Computed values

1. IrMnCsH₆ (#198): r2SCAN D_calc 5.24 g/cc, energy above the convex hull of competing phases -51 meV per atom, cohesive energy of the solid 3.11 eV per atom
2. Al₆N₄Te₃ (#8), spin polarisation off: r2SCAN+rVV10 D_calc 4.08 g/cc, cohesive energy of the solid 4.78 eV per atom
3. Zn₂SnO₆C (#2): r2SCAN+rVV10 D_calc 5.66 g/cc, energy above the convex hull of competing phases 82 meV per atom, cohesive energy of the solid 4.81 eV per atom
4. Fe₄BaO₇ (#163): r2SCAN+U D_calc 4.91 g/cc
5. BeSc₂Si₃ (#69): r2SCAN D_calc 3.24 g/cc, energy above the convex hull of competing phases 29 meV per atom, cohesive energy of the solid 4.90 eV per atom, Fermi-level density of states 0.17 per eV per atom
6. Al₂Mn₄MoHf (#123): r2SCAN D_calc 7.53 g/cc, energy above the convex hull of competing phases 84 meV per atom, cohesive energy of the solid 4.18 eV per atom, Fermi-level density of states 0.68 per eV per atom
7. Mg₉Bi₂Te₆ (#5): r2SCAN+rVV10 D_calc 4.09 g/cc, cohesive energy of the solid 2.90 eV per atom
8. SnCaN₂ (#122): r2SCAN+rVV10 D_calc 5.00 g/cc, cohesive energy of the solid 4.44 eV per atom
9. SnHfSrS₅ (#11): r2SCAN D_calc 4.74 g/cc, cohesive energy of the solid 4.72 eV per atom
10. Fe2AlSb (P4mm): r2SCAN+rVV10 D_calc 6.81 g/cc, energy above the convex hull of competing phases 154 meV per atom, cohesive energy of the solid 4.11 eV per atom, Fermi-level density of states 0.50 per eV per atom
11. Mg₂LaAsS₅ (#2): r2SCAN+rVV10 D_calc 3.75 g/cc, energy above the convex hull of competing phases 50 meV per atom, cohesive energy of the solid 4.40 eV per atom
12. GaCoB (#12): r2SCAN D_calc 7.03 g/cc, energy above the convex hull of competing phases 56 meV per atom, cohesive energy of the solid 4.74 eV per atom, Fermi-level density of states 0.24 per eV per atom
13. Ti₂Mg₂Se₅ (#1): r2SCAN+rVV10 D_calc 4.82 g/cc, energy above the convex hull of competing phases 49 meV per atom, cohesive energy of the solid 4.36 eV per atom, Fermi-level density of states 0.09 per eV per atom
14. PdCaN (#131): r2SCAN D_calc 5.34 g/cc, cohesive energy of the solid 4.28 eV per atom, Fermi-level density of states 0.41 per eV per atom
15. VLaF₇ (#59): r2SCAN+U+rVV10 D_calc 5.08 g/cc, energy above the convex hull of competing phases 28 meV per atom
16. MgCdGe (F-43m): r2SCAN+rVV10 D_calc 5.33 g/cc, cohesive energy of the solid 2.54 eV per atom, Fermi-level density of states 0.035 per eV per atom
17. V₃MnAg₂S₈ (#198): r2SCAN+rVV10 D_calc 4.37 g/cc, energy above the convex hull of competing phases 10 meV per atom, cohesive energy of the solid 4.38 eV per atom, Fermi-level density of states 0.46 per eV per atom
18. Ta₂SrH₇ (#109): r2SCAN D_calc 8.37 g/cc, energy above the convex hull of competing phases 32 meV per atom, cohesive energy of the solid 3.73 eV per atom, Fermi-level density of states 0.17 per eV per atom
19. OsCrO₄ (#13): r2SCAN+U D_calc 8.25 g/cc, energy above the convex hull of competing phases 24 meV per atom
20. zinc titanium nitride (ZnTiN₂) (#129): r2SCAN D_calc 4.80 g/cc, cohesive energy of the solid 4.97 eV per atom
21. ZnAl2Si2 (Cmcm): r2SCAN D_calc 3.30 g/cc, energy above the convex hull of competing phases 50 meV per atom, cohesive energy of the solid 3.55 eV per atom, Fermi-level density of states 0.21 per eV per atom
22. Nb₂SnO₅ (#7): r2SCAN+rVV10 D_calc 5.72 g/cc, energy above the convex hull of competing phases 55 meV per atom, cohesive energy of the solid 6.42 eV per atom, Fermi-level density of states 0.07 per eV per atom
23. CdSnAs (P-3m1): r2SCAN+rVV10 D_calc 5.85 g/cc, energy above the convex hull of competing phases 56 meV per atom, cohesive energy of the solid 2.69 eV per atom, Fermi-level density of states 0.09 per eV per atom
24. In₃Sr₂N₂ (#63): r2SCAN D_calc 6.21 g/cc, cohesive energy of the solid 3.39 eV per atom, Fermi-level density of states 0.178 per eV per atom
25. V₂MnO₅ (#15): r2SCAN+U D_calc 3.97 g/cc, energy above the convex hull of competing phases 32 meV per atom
26. Sr2VO4F (P-1): r2SCAN+rVV10 D_calc 4.25 g/cc, energy above the convex hull of competing phases 39 meV per atom, cohesive energy of the solid 5.99 eV per atom
27. Sb₃S₄ (#62), spin polarisation off: r2SCAN+rVV10 D_calc 4.66 g/cc, cohesive energy of the solid 3.22 eV per atom, Fermi-level density of states 0.089 per eV per atom
28. Fe2O(SO4)2·8H2O (P-1): r2SCAN+U+rVV10 D_calc 2.03 g/cc, energy above the convex hull of competing phases 37 meV per atom; vs measured: Fe2(SO4)2(OH)2(H2O)7 (hohmannite, triclinic, P-1): density = 2.2 g/cm³ (specific gravity of mineral)
29. Sn₂AgHf (#139): r2SCAN D_calc 10.21 g/cc, energy above the convex hull of competing phases 192 meV per atom, cohesive energy of the solid 3.94 eV per atom, Fermi-level density of states 0.41 per eV per atom
30. AlRhO3 (P63/mmc): r2SCAN D_calc 6.04 g/cc, cohesive energy of the solid 5.63 eV per atom
31. Pb₂HgLi (#51): r2SCAN D_calc 10.38 g/cc, energy above the convex hull of competing phases 17 meV per atom, cohesive energy of the solid 2.09 eV per atom, Fermi-level density of states 0.37 per eV per atom
32. Ir₃La₅Ba (#11): r2SCAN D_calc 7.34 g/cc, energy above the convex hull of competing phases 9 meV per atom, cohesive energy of the solid 5.42 eV per atom, Fermi-level density of states 0.66 per eV per atom